Calculated properties

crystal, space group, theory, remark, formation energy referenced to the R-3m phases of GaInN2 and GaAlN2 [meV per atom]
rhombohedral ordered Ga0.5Al0.125In0.375N, "R-3m, No. 166", PBEsol+D3, doubtful: it includes the strain energy of another functional's geometry, 55.67